ordered Cs$_3$CuSiTe$_{3.5}$Se$_{0.5}$ (space group Cm)
functional: r2SCAN meta-GGA
Debye mean of the sound speeds: 1.36 km/s
highest sound speed in any direction: 2.87 km/s
lowest sound speed in any direction: 0.99 km/s
acoustic impedance of a polycrystal: 9.9 MRayl
least lattice thermal conductivity at 300 K by Cahill's model: 0.22 W/(m K)

LiWOF4 (space group P4/n)
functional: r²SCAN+U
Debye mean of the sound speeds: 2.00 km/s
highest sound speed in any direction: 4.97 km/s
lowest sound speed in any direction: 1.32 km/s
acoustic impedance of a polycrystal: 16.8 MRayl
least lattice thermal conductivity at 300 K by Cahill's model: 0.68 W/(m K)

HgBe5I12 (space group C2)
functional: r2SCAN meta-GGA
Debye mean of the sound speeds: 1.18 km/s
highest sound speed in any direction: 2.45 km/s
lowest sound speed in any direction: 0.72 km/s
acoustic impedance of a polycrystal: 8.0 MRayl
least lattice thermal conductivity at 300 K by Cahill's model: 0.20 W/(m K)

CsRbInSb2 (space group Pnma)
functional: r²SCAN+rVV10
Debye mean of the sound speeds: 1.31 km/s
highest sound speed in any direction: 2.45 km/s
lowest sound speed in any direction: 1.03 km/s
acoustic impedance of a polycrystal: 9.9 MRayl
least lattice thermal conductivity at 300 K by Cahill's model: 0.20 W/(m K)

vanadium osmium carbide (V$_2$Os$_7$C) (space group P6$_3$/mmc)
functional: r2SCAN meta-GGA
remark: metallic, and in good metals electrons carry most of the heat
Debye mean of the sound speeds: 3.87 km/s
highest sound speed in any direction: 6.40 km/s
lowest sound speed in any direction: 3.35 km/s
acoustic impedance of a polycrystal: 112.5 MRayl
least lattice thermal conductivity at 300 K by Cahill's model: 1.12 W/(m K)

B$_6$CrLi$_2$MgP$_{12}$Re$_2$ (space group Cm)
functional: r2SCAN meta-GGA
Debye mean of the sound speeds: 4.79 km/s
highest sound speed in any direction: 7.82 km/s
lowest sound speed in any direction: 3.70 km/s
acoustic impedance of a polycrystal: 33.3 MRayl
least lattice thermal conductivity at 300 K by Cahill's model: 1.25 W/(m K)